DFT results

InGaAsP (space group Pmm2) (3 + 3 superlattice) was studied in GGA-PBE, where its mean interatomic distance between indium and its 4 nearest neighbouring atoms equals 2.599 angstrom.